Simulation summary

Ta5NbC3Se6 (#8)
functional: r2SCAN+D3(BJ)
average distance from Nb to its 3 nearest neighbors: 2.255 Å
average distance from Ta to its 3 nearest neighbors: 2.232 Å